Calculated properties

* rhombohedral InO3Sc (R32): GGA-PBE (remark: doubtful: it includes the strain energy of another functional's geometry) formation enthalpy -2.50 eV atom⁻¹
* clinosafflorite (cobalt diarsenide): GGA-PBE (remark: doubtful: it includes the strain energy of another functional's geometry) formation enthalpy -0.27 eV atom⁻¹ [experiment: formation enthalpy -92.1 kJ/mol, or -0.318 eV/atom]
* rhombohedral scandium orthoaluminate (ScAlO3) (R3c): LAK (remark: doubtful: it includes the strain energy of another functional's geometry) formation enthalpy -3.56 eV atom⁻¹
* Sb4Se3Te3 (Pm): MACE-MPA-0+D3(BJ) (machine-learned potential) formation enthalpy -0.21 eV atom⁻¹